Computed values

r2SCAN gives K6TaNb5O18 (No. 6) a theoretical density of 4.99 g/cc and a cohesive energy of 6.01 eV per atom. r2SCAN+rVV10 gives BaBeSi2S6 (I4/mcm) a theoretical density of 2.69 g/cc, an energy relative to competing phases of 25 meV atom⁻¹ and a cohesive energy of 4.67 eV per atom. r2SCAN gives BaSiP2 (No. 15) a theoretical density of 3.80 g/cc, an energy relative to competing phases of -16 meV atom⁻¹ and a cohesive energy of 4.25 eV per atom. r2SCAN predicts that Zr29Si8C8N30 (No. 164) has a theoretical density of 6.40 g/cc, an energy relative to competing phases of 33 meV atom⁻¹, a cohesive energy of 7.00 eV per atom and a DOS at the Fermi level of 0.08 per eV per atom. r2SCAN predicts that TaCu3Po3Se (No. 28) has a theoretical density of 8.35 g/cc, an energy relative to competing phases of 16 meV atom⁻¹ and a cohesive energy of 3.78 eV per atom. r2SCAN+rVV10 predicts that ScNb4Se8 (P63/mmc) has a theoretical density of 6.21 g/cc, an energy relative to competing phases of -13 meV atom⁻¹, a cohesive energy of 5.33 eV per atom and a DOS at the Fermi level of 0.33 per eV per atom. r2SCAN+U predicts that FeCrO(PO4) (No. 15) has a theoretical density of 4.13 g/cc and an energy relative to competing phases of 12 meV atom⁻¹. r2SCAN+rVV10 gives LiVO3·H2O (No. 1) a theoretical density of 2.71 g/cc, an energy relative to competing phases of 27 meV atom⁻¹ and a cohesive energy of 4.80 eV per atom.